Task: estimate the HSE result for a manganese atom occupying an aluminum site in Al2O3 glass (remark: this method failed its lab check; a learned potential made the glass; often metastable; the carrier often lies away from the defect).
Answer: std. dev. of the +2/+1 charge transition level (above VBM, over sites) 0.33 eV

Task: estimate the HSE result for S on O's site in amorphous Ga2O3 (remark: this method failed its lab check; a learned potential made the glass).
Answer: std. dev. of the +2/+1 charge transition level (above VBM, over sites) 0.68 eV, std. dev. of the +1/0 charge transition level (above VBM, over sites) 0.53 eV and std. dev. of the +2/0 charge transition level (above VBM, over sites) 0.59 eV